DFT results

* the aqueous oxidation of the Si-H bond of Si(SiH3)(OH)2-H (a cluster model of silicon) by peracetic acid with HF, 3 further explicit waters, etchant at 1 mol/L, its parts already together, multistep oxidation: PBE0-D3(BJ)/SMD//B3LYP-D4 (remark: this method missed its lab check; the change with temperature is unreliable) per-bond log10 TST rate (rate in s⁻¹) for 1 M preassociated etchant at T = 80 °C -0.8
* aqueous reaction in which H2O2 combined with HF oxidizes the silicon–silicon bond of SiH(SiH3)F-SiH3 (a molecular model of silicon), 1 mol dm⁻³ preassociated etchant, 3 further water molecules treated explicitly, oxidation in more than one elementary step: r2SCAN-D4/SMD//B3LYP-D4 (remark: this method missed its lab check; the change with temperature is unreliable) per-bond log10 TST rate (rate in s⁻¹) for 1 M preassociated etchant at T = 80 °C 4.5